Computed values

When B at a substitutional site paired with N at a substitutional site in Si (charge -1, C3v symmetry, atom: the defect's N, with 3 Si as neighbours) is calculated with DFT (r2SCAN), the Einstein frequency along the stiffest axis (all other atoms fixed) is 610 cm^-1, the Einstein wavenumber along the intermediate principal axis (all other atoms fixed) is 606 cm^-1 and the Einstein-oscillator wavenumber ν̃_E for one atom vibrating along its axis of smallest force constant in an otherwise rigid lattice is 327 cm^-1.
When an O self-interstitial paired with an O self-interstitial in α-quartz SiO2 (charge 0, C1 symmetry, atom: the other of the defect's two O, with 1 O as neighbours) is calculated with DFT (r2SCAN), the Einstein frequency along the stiffest axis (all other atoms fixed) is 1145 cm^-1, the Einstein wavenumber along the intermediate principal axis (all other atoms fixed) is 313 cm^-1 and the Einstein-oscillator wavenumber ν̃_E for one atom vibrating along its axis of smallest force constant in an otherwise rigid lattice is 209 cm^-1.
We ran DFT (r2SCAN) on Si on Hf's site next to interstitial H in monoclinic HfO2 (space group P21/c) (charge -1, C1 symmetry, atom: the defect's Si, with 1 H and 3 O as neighbours) and found that its Einstein frequency along the stiffest axis (all other atoms fixed) is 702 cm^-1, its Einstein wavenumber along the intermediate principal axis (all other atoms fixed) is 638 cm^-1 and its Einstein-oscillator wavenumber ν̃_E for one atom vibrating along its axis of smallest force constant in an otherwise rigid lattice is 573 cm^-1.
We ran DFT (r2SCAN) on Cl on C's site next to interstitial N in 4H-SiC (space group P63mc) (4H polytype, charge -1, Cs symmetry, atom: the defect's N, with 3 Si and 1 Cl as neighbours) (remark: further local modes may be missing) and found that its Einstein frequency along the stiffest axis (all other atoms fixed) is 730 cm^-1, its Einstein wavenumber along the intermediate principal axis (all other atoms fixed) is 674 cm^-1 and its Einstein-oscillator wavenumber ν̃_E for one atom vibrating along its axis of smallest force constant in an otherwise rigid lattice is 609 cm^-1.